Simulation summary

Q: What does r²SCAN give for a P-on-N substitution (P_N) in As3 H4 Mn1 N1 S6 (R3, #146) (site fraction 1/4)?
A: The net spin moment of the cell is 20 μB and the largest spin moment on one atom is 4.449 μB.

Task: estimate the LDA result for Sr substituting for Bi in Bi2Ge3O9 (P63/m) (1 in 4).
Answer: net spin moment of the cell 0.999 μB and largest spin moment on one atom 0.125 μB

Task: estimate the r²SCAN+rVV10 result for a neutral F vacancy (V_F) in F6 Ga1 Tl1 (R-3, #148) (32 atoms per supercell).
Answer: net spin moment of the cell 1 μB and largest spin moment on one atom 0.270 μB

Q: What does r²SCAN give for Cl substituting for O (next to 1 Nb) in Mg3Nb2O8 (C2/m) (1 in 16)?
A: The net spin moment of the cell is 1 μB.